Simulation summary

hybrid DFT (HSE06) run on Te4O9 (R-3), substitutional Al on the Te site (6-fold site), site fraction 1/8 finished: calculated widest gap near the Fermi level = 1.677 eV, calculated gap between filled and empty levels = 0.909 eV, net spin moment of the cell = 1 μB, largest spin moment on one atom = 0.248 μB
DFT (r2SCAN) run on Ti6V6Mn2Cu (Fmmm) finished: density of states within about 0.4 eV of the Fermi level = 1.157 states/eV per atom, energy of mixing from Ti2V2Mn and Ti2V2Cu in the I4/mmm structure = 5.644 meV/atom
DFT (r2SCAN) run on CsHgBrI2 (P21/m), (010) surface, 6.7 Å film finished: surface energy = 0.06 J/m2
vdW-DF-cx run on (110) SrHN surface (Pnma), t_film = 10.4 Å finished: ionization energy = 3.10 eV
MS-PBEl run on (110) Ru4IrNiAl4 surface (P4mm), t_film = 8.3 Å finished: calculated band gap = 0.00 eV
DFT (r2SCAN) run on MgSc2Pd3 (P4/mmm), neutral Pd vacancy (next to 6 Pd and 8 Sc), 24-atom simulation cell finished: mean outward shift of the defect site's first shell of neighbours = -0.019 Å, largest shift of a host atom = 0.113 Å
DFT-PBEsol run on CmSe2 (P4/nmm) (remark: doubtful) finished: spin polarisation near the Fermi level = -18.75 %
DFT-PBEsol run on (110) HoAuPb surface (F-43m), t_film = 4.8 Å finished: surface energy = 0.96 J/m2